rhombohedral CdCl₂(0001)/trigonal CaZn₂P₂(0001) heterojunction | r2SCAN+rVV10 with HSE06 band edges | valence band discontinuity ΔE_v (positive if higher in CdCl₂): -4.34 eV | conduction band discontinuity ΔE_c (positive if higher in CdCl₂): -0.972 eV
trigonal MgI₂(011̄1)/tetragonal AlInP₂(100) [zincblende (110)] heterojunction | r2SCAN+rVV10 with HSE06 band edges | valence band discontinuity ΔE_v (positive if higher in MgI₂): -0.981 eV | conduction band discontinuity ΔE_c (positive if higher in MgI₂): 0.970 eV
P-3m1 MgAl2C2(10-11) on I4/mmm Ca4As2O(001) | r2SCAN+rVV10 with HSE06 band edges | valence band discontinuity ΔE_v (positive if higher in MgAl₂C₂): 0.514 eV | conduction band discontinuity ΔE_c (positive if higher in MgAl₂C₂): 1.18 eV
R-3m CuAlO2(01-12) on F-43m SiC(110) | r2SCAN+rVV10 with HSE06 band edges | valence band discontinuity ΔE_v (positive if higher in CuAlO₂): 0.369 eV | conduction band discontinuity ΔE_c (positive if higher in CuAlO₂): 1.64 eV
Fm-3m Li2Te(111) on F-43m ZnSe(111)A, fit 2 | r2SCAN+rVV10 with HSE06 band edges | valence band discontinuity ΔE_v (positive if higher in Li₂Te): -0.211 eV | conduction band discontinuity ΔE_c (positive if higher in Li₂Te): 0.367 eV
P63/mmc K3Sb(10-10) on R-3m RbTmO2(0001), fit 2 | r2SCAN+rVV10 with HSE06 band edges (remark: 4f levels left out) | valence band discontinuity ΔE_v (positive if higher in K₃Sb): 1.36 eV | conduction band discontinuity ΔE_c (positive if higher in K₃Sb): -2.88 eV
rhombohedral GaF₃(101̄4)/rhombohedral LaSb₅O₁₂(101̄4) heterojunction | r2SCAN+rVV10 with HSE06 band edges | valence band discontinuity ΔE_v (positive if higher in GaF₃): -3.16 eV | conduction band discontinuity ΔE_c (positive if higher in GaF₃): -0.107 eV
cubic AlAs(110)/tetragonal AlGaAs₂(100) [zincblende (110)] heterojunction | r2SCAN+rVV10 with HSE06 band edges | valence band discontinuity ΔE_v (positive if higher in AlAs): -0.309 eV | conduction band discontinuity ΔE_c (positive if higher in AlAs): -0.0788 eV
cubic antiperovskite Ca₃PN(110)/cubic Si(110) heterojunction | r2SCAN+rVV10 with HSE06 band edges | valence band discontinuity ΔE_v (positive if higher in Ca₃PN): 0.0758 eV | conduction band discontinuity ΔE_c (positive if higher in Ca₃PN): 0.578 eV
tetragonal MnF₂(110)/rhombohedral SrCN₂(011̄2) heterojunction | r2SCAN+rVV10 with HSE06 band edges | valence band discontinuity ΔE_v (positive if higher in MnF₂): -1.44 eV | conduction band discontinuity ΔE_c (positive if higher in MnF₂): -1.03 eV
cubic TiCoSb(110)/cubic antiperovskite Ca₃PN(110) heterojunction | r2SCAN+rVV10 with HSE06 band edges | valence band discontinuity ΔE_v (positive if higher in TiCoSb): -0.407 eV | conduction band discontinuity ΔE_c (positive if higher in TiCoSb): -0.626 eV
antifluorite Na₂O(111)/cubic Li₂S(111) heterojunction, fit 2 | r2SCAN+rVV10 with HSE06 band edges | valence band discontinuity ΔE_v (positive if higher in Na₂O): 0.196 eV | conduction band discontinuity ΔE_c (positive if higher in Na₂O): -0.536 eV